First-principles data

- Si dangling bond (backed by three C) with P in place of the Si near the interface of SiO2 on the polar faces of 4H-SiC (model 3), 0.7 Å into the 4H-SiC from interface 1, the Si face, (0001), of 4H-SiC against SiO2: HSE06 (remark: one site in one model) net spin moment (charge state +2) 0.00 μB, length of the P atom's shortest bond, to C (charge state +2) 1.734 Å, intrinsic atomic orbital (IAO) charge of the P atom (charge state +2) 1.26 e
- fully strained Si0.75Ge0.25(001)-(2×1) on the Si lattice, H-covered, in-plane strain −1.0%, reaction H* + H* → H2(g) (recombinative desorption) at the two atoms of one dimer (Si-H and Ge-H), 2.36 nm² cell: r2SCAN+rVV10 (remark: this method missed its lab check on barriers; a higher saddle may lie on the way; one random arrangement of the alloy; other bonds change too; the surface rearranged as it relaxed) activation barrier 2.27 eV, reverse barrier (from the adsorbed products) 0.52 eV
- clean MgO(100), etch step SF4(g) → F (on 1 Mg) + SF3 (on 2 Mg and 1 O) (SF4 breaking its S-F bond), 1.41 nm² cell: r2SCAN+rVV10 (remark: the saddle covers only a later part of the step) change in the cell's outward dipole (at the transition state, from the surface before the step) -0.75 e Å
- aqueous cleavage of the Si-O bond of SiF3-OSi(CH3)3 (a cluster model of a silylated oxide or low-k film) by HF with H3O⁺, 3 further explicit waters, etchant at 1 mol/L, its parts already together, associative path: ωB97M-V/SMD//B3LYP-D4 (remark: this method missed its lab check; the change with temperature is unreliable) Gibbs energy barrier at 80 °C (largest rise from the reactants or any minimum reached first) 65.1 kJ/mol, log10 of the Eyring rate per bond in s⁻¹ (80 °C, 1 mol/L of preassociated etchant) 3.2
- amorphous In-Ga-Zn oxide (In:Ga:Zn = 1:1:4), O atom (neighbours Ga at 1.83 Å (which has 4 O), Zn at 1.95 Å (4 O), Zn at 2.11 Å (5 O); 2.41 Å from the defect) with the most spin in its sphere at interstitial H (charge 0; as H on metal; nearest metals Zn at 1.7 Å, Zn at 1.8 Å, Ga at 3.1 Å, Ga at 3.2 Å and Zn at 3.7 Å): r2SCAN (remark: a learned potential made the glass; the structure isn't a minimum in HSE06; this form is never the stable one in HSE06) isotropic ¹⁷O hyperfine coupling -37.0 MHz, principal ¹⁷O hyperfine value (smallest in size) -3.0 MHz, principal ¹⁷O hyperfine value (middle in size) -3.0 MHz, principal ¹⁷O hyperfine value (largest in size) -106 MHz
- InGaZnO4 with an amorphous structure, In atom (bonded to 5 O and 1 H; to 6 O without the defect; 1.90 Å from the defect) at interstitial H (charge -1; as H on metal; nearest metals In at 1.9 Å, In at 1.9 Å, Ga at 2.8 Å, Ga at 2.8 Å and Zn at 3.2 Å): r2SCAN (remark: not checked against measurements; a learned potential made the glass; usually not the lowest form at this charge; includes a lasting rearrangement of the glass; without the cell's charged background, about 0.2 eV higher per unit of positive charge; with the core hole its sign may differ) initial-state In 1s binding-energy shift (relative to its element's mean in the defect-free film) -0.08 eV, initial-state In 1s binding-energy shift (relative to the same atom without the defect) 0.13 eV
- pristine Ru(0001), reaction [C4H7O]* + Ru(chd)(CO)3 → [C4H7O]Ru(chd)(CO)2* + CO (Ru(chd)(CO)3 = tricarbonyl(1,3-cyclohexadiene)ruthenium) at a full inhibitor layer of butanal (bound by butanal → C4H7O* + ½ H2; 3.8 per nm²), less one molecule per cell,, 1.57 nm² cell, gas at 10 Pa: transition-state theory on rev-vdW-DF2//r2SCAN+rVV10 (remark: not checked against measurements; a spectator ligand has slipped on or left its metal; from a constrained structure, not a true saddle; the top may be a constrained point on the way into the layer; with estimated vibrations) log10 of the net rate per site in s⁻¹, ignoring competing reactions (150 °C) -6.8, log10 of the net rate per site in s⁻¹, ignoring competing reactions (250 °C) -5.9, log10 of the net rate per site in s⁻¹, ignoring competing reactions (350 °C) -5.3
- pristine W(110), reaction C2H3O2* + H2 → AcOH + H* at a full inhibitor layer of acetic acid (bound by AcOH → C2H3O2* + ½ H2; 7.4 per nm²), 1.48 nm² cell, gas at 10 Pa: transition-state theory on r2SCAN+rVV10 (remark: this method missed its lab check on layers' densities and losses) log10 of the rate constant of desorption of the gaseous product in s⁻¹ (250 °C) 10.5, log10 of the reaction probability per collision (250 °C) -18.4
- Si3Ge (P-4m2) doped with carbon to 2.5×10²⁰ cm⁻³ (0.694% of the silicon sites), ordered alloy, periodic array of neutral dopants, site beside 4 Si, at the undoped r2SCAN lattice, site symmetry -42m, no spin-orbit coupling: TASK on r2SCAN geometries (remark: not checked against measurements; another form is close in energy, and other methods may prefer it) energy of the conduction valley at 0.33 of the way from Γ to Z relative to the band edge (undoped host) 0.254 eV, change on doping in the energy of the conduction valley at 0.33 of the way from Γ to Z relative to the band edge 0.009 eV
- isolated Ti⁰–Rh⁰ atom pair, lowest electronic state found, relative to the separate atoms: scalar-relativistic CCSD(T) (remark: not checked against measurements) interaction energy (0.3 Å apart) 6745.9 eV, interaction energy (0.35 Å apart) 4514.7 eV, interaction energy (0.4 Å apart) 3151.1 eV, interaction energy (0.45 Å apart) 2268.1 eV, interaction energy (0.5 Å apart) 1670.4 eV, interaction energy (0.6 Å apart) 954.7 eV
- formation of Al(CH3CH(CH2)CH3)* and Me-amd* from the adsorbed Al(CH3CH(CH2)CH3)(Me-amd) complex on aluminum/nickel-terminated NiAl(110), Me-amd: N,N'-dimethylacetamidinate: r2SCAN+rVV10//rev-vdW-DF2 (remark: this method puts whole depositions too far uphill) reaction energy (each species adsorbed separately) 0.46 eV
- amorphous In-Ga-Zn oxide (In:Ga:Zn = 2:3:1), metal with a share of the trapped electrons at an O vacancy holding one H (charge -1; with two electrons trapped on metals): HSE06 ΔSCF on r2SCAN geometries (remark: not checked against measurements; a learned potential made the glass; most sites may ionize in a larger cell; some sites include a lasting rearrangement of the glass; most sites are probably less stable than at charge +1) scatter (1σ) of the core-level In 3d binding-energy shift (over 5 sites where that is In) 0.39 eV
- isolated La⁰–Pt⁰ atom pair, lowest electronic state found, spin-unrestricted: scalar-relativistic LDA (remark: unlike r2SCAN's) net number of unpaired spins (0.45 Å apart) 1, net number of unpaired spins (0.7 Å apart) 3, net number of unpaired spins (0.8 Å apart) 3
- reaction 1/2 IrSi(s) + Ir(CH2CHCH2)3(g) → 1/2 Ir3Si(s) + 21/4 C(s) + 15/4 CH4(g): rev-vdW-DF2 (remark: this method missed its lab check, putting depositions too far uphill) electronic reaction energy -5.64 eV, reaction free energy with each gas at 1 bar (200 °C) -7.37 eV, reaction free energy with each gas at 1 bar (300 °C) -7.69 eV, reaction free energy with each gas at 1 bar (400 °C) -8.00 eV
- (2×1)-reconstructed Si(100) carrying one Cl on every dimer atom, etch step (*Ge)(*Si)(*SiCl)SiCl → the surface without it + SiCl2(g) (SiCl2 leaving, with its neighbour's Cl; Ge in place of one of the site's Si neighbours), 1.18 nm² cell: transition-state theory on r2SCAN+rVV10 (remark: this method missed its lab check on barriers; for the first to leave a perfect terrace; the products lie above the transition state) log10 of the rate constant of crossing the barrier in s⁻¹ (25 °C) -67.4, log10 of the rate constant of crossing the barrier in s⁻¹ (250 °C) -32.1, log10 of the rate constant of crossing the barrier in s⁻¹ (600 °C) -13.2
- CH adsorbed on the (131) surface of C54-phase TiSi2 with mixed Si/Ti termination (lattice parameters a < b < c): optB88-vdW//rev-vdW-DF2 (remark: the same calculation in rev-vdW-DF2 missed its lab check) formation energy (against CH4(g) and H2(g)) 0.72 eV
- AlMe2Cl adsorbed on diamond(100)-(2×1), with one H on each dimer atom, coverage 0.99 per nm², intact: RPBE-D3//r2SCAN+rVV10 (remark: not checked against measurements; counts from the monomer, though the vapour can be largely dimers) adsorption energy (negative if bound) -0.43 eV
- SiH2(NMe2)2 adsorbed on Si0.5Ge0.5(100)-(2×1), with one H on each dimer atom, coverage 0.82 per nm², intact: r2SCAN+rVV10 (remark: one random arrangement of the alloy) deformation energy of the surface 0.01 eV, deformation energy of the adsorbate 0.01 eV, interaction energy of the deformed adsorbate and surface -0.53 eV, nonlocal dispersion term of the adsorption energy -0.40 eV
- gas-phase dissociative electron attachment e⁻ + SiH2(OSiMe3) → SiH(OSiMe3) + H⁻: CCSD(T)//ωB97X-D3(BJ) (remark: not checked against measurements) thermochemical threshold energy at 0 K 1.68 eV
- MoSe2–WSe2–MoSe2 trilayer slab with atomic planes in the sequence AbA BcB CbC from bottom to top, sites lettered from the bottom, anions in capitals, strained to a common lattice: rev-vdW-DF2 (remark: not checked against measurements) valence band maximum relative to the vacuum above -5.214 eV, conduction band minimum relative to the vacuum above -4.187 eV
- baddeleyite-type HfO2, substitutional manganese impurity at the hafnium site, charge -1, spin 2, about C1 symmetry, nucleus: O with 2 Hf at 1.99 to 2.06 Å and 1 Mn at 2.15 Å, 2.15 Å from the atom with the most spin: HSE06 isotropic ¹⁷O hyperfine coupling a -13.5 MHz, axial ¹⁷O hyperfine coupling b (A∥ = a + 2b) -1.98 MHz, quadrupole coupling eQVzz/h of ¹⁷O -1.09 MHz, field-gradient asymmetry η 0.65, net spin on the atom (in its Voronoi cell) 0.063 electrons, net s spin on the atom (in its PAW sphere) 0.006 electrons
- a 3-atom W cluster on bare α-Al2O3(0001), unreacted with the surface: rev-vdW-DF2 (remark: the same calculation in r2SCAN+rVV10 missed its lab check; the flat form isn't level) energy of the heaped or upright form less the flat-lying form 0.18 eV
- (-111)-oriented monoclinic ZrO2 after surface hydroxylation (4.5 × 10¹⁴ OH/cm² in bridging sites), F atom (in C2F3O2; bonded to C, and to Zr of the surface) of reacted CF3COOH (split into C2F3O2 (on Zr) and H (on O)), coverage 0.75 per nm²: HSE06 ΔSCF on r2SCAN+rVV10 geometries (remark: not checked against measurements; other products may be lower) core-level F 1s binding-energy shift (relative to F bonded to C in gaseous CF3COOH) -1.44 eV
- Sr3Ti2O7 member of the Ruddlesden-Popper homologous series, (001) film at +0.5% biaxial strain, space group I4/mmm: r2SCAN+rVV10 (remark: not checked against measurements) mean bond length of Sr 2.693 Å, shortest bond of Sr 2.469 Å, effective coordination number of Sr 9.7, largest displacement of Sr from its ideal site 0.01 Å, mean bond length of Ti 1.957 Å, shortest bond of Ti 1.946 Å
- thermal ALD of Rh on Rh(111) from RhCl3, then HI, then H2, doses: 10 Pa for 2 s then 100 Pa for 10 s then 100 Pa for 10 s, with 5 s purges: a mean-field microkinetic model on r2SCAN+rVV10//rev-vdW-DF2 (worse than guessing on published processes) (remark: this model missed its lab check; the slab's lower magnetic state isn't used; self-limited growth) net Rh growth per cycle (200 °C) 2.0 atoms/nm², net Rh growth per cycle (300 °C) 3.6 atoms/nm²
- gaseous ZrCl(NMe2), name: chloro(dimethylamido)zirconium: r2SCAN-D4//ωB97X-D3(BJ) (remark: the singlet is spin-contaminated, so the true gap may differ much; a ground state's spin is unsure) electronic energy of the singlet relative to the triplet 0.10 eV
- tetragonal perovskite BaTiO3, substitutional antimony impurity at the titanium site: DD-RSH-CAM (remark: the perfect host is probably unstable at 0 K; this method missed its lab check on levels) emission width at 300 K (hole capture at charge 0) 0.72 eV
- gaseous Fe(CO)4(CNMe), name: tetracarbonyl(methyl isocyanide)iron: ωB97M-V//ωB97X-D3(BJ) (remark: not checked against measurements; the double hybrid and the other functionals disagree) vertical ionization energy 7.37 eV, adiabatic electron affinity (the anion is in loosely held pieces) 0.77 eV
- diffusion of the Ni self-interstitial along the (011) twin boundary in MnP-type NiSi: RPBE (remark: not checked against measurements) migration barrier (along [100]) 1.17 eV, migration barrier (along [01-1]) 1.14 eV
- L12 Pt3Ag [Pm-3m]: RPBE (remark: not checked against measurements) squared Drude plasma energy 38.3 eV²
- the gas-phase dissociative electron attachment e⁻ + GeMe2(NH2)2 → GeMe2(NH2) + NH2⁻: B2GP-PLYP-D3(BJ)//ωB97X-D3(BJ) (remark: not checked against measurements) thermochemical threshold energy at 0 K 3.07 eV
- amorphous SiO2 with 4.1 F per nm², etch step (*O)SiF3 + FNO(g) → *ONO + SiF4(g) (FNO breaking the last Si-O back bond; once the site has reacted with 1 HF), at the Si that starts bonded to F at 1.56, F at 1.57, F at 1.57 and O at 1.61 Å, whose 1.61 Å bond breaks, 1.45 nm² cell: r2SCAN+rVV10 (remark: one edge is a state of the slab's back; one patch of a glass that a learned potential made; one site of one small amorphous model; the surface is metastable, as it has a lower form) calculated gap of the thin slab with its surface states (before the step) 6.46 eV, calculated gap of the thin slab with its surface states (after the step, with any gaseous product gone) 3.57 eV